First-principles data

Y₂Se₃ (yttrium sesquiselenide) (Immm), treated as non-magnetic | r2SCAN | formation energy -2.2 eV/atom